Calculated properties

α-cristobalite SiO2(101) with 4.9 single silanols per nm², band of the skeletal bend at CH bonded to two C and Hf (the lower in wavenumber of 2 such; 4 modes per cell) at the reacting site after the step O-Hf(C5H5)2Cl* + H2O → O-Hf(C5H5)2(OH)* + HCl (earlier: HfCp2Cl2 binds at O-H and loses Cl as HCl), 1.6 nm² cell by DFT (PBEsol) (remark: not checked against measurements; another conformer than in r2SCAN+rVV10; the product may have lower forms) => integrated IR absorption intensity per cell, polarised along the surface normal 3.1 km/mol